Computed values

Compound & Symmetry & Case & Theory & Remark & E − E(FM start) [meV per Ni atom] \\
\hline
monoclinic nickel tungsten oxide NiWO$_{4}$ & P2/c & ISPIN = 1 & DFT-LDA & doubtful: it includes the strain energy of another functional's geometry & 207.0 \\